Simulation summary

InGaZnO₄ in the amorphous phase, O atom (bonded to 1 In, 1 Ga and 2 Zn; 2.85 Å from the defect) at interstitial H (charge +1; as a hydroxyl; nearest metals Zn at 2.2 Å, In at 2.6 Å, Ga at 2.7 Å, In at 2.8 Å and Ga at 2.9 Å)
functional: r2SCAN
remark: such values missed their lab check; a learned potential made the glass
¹⁷O quadrupole coupling constant (C_Q): 1.20 MHz
electric-field-gradient (EFG) asymmetry η: 0.85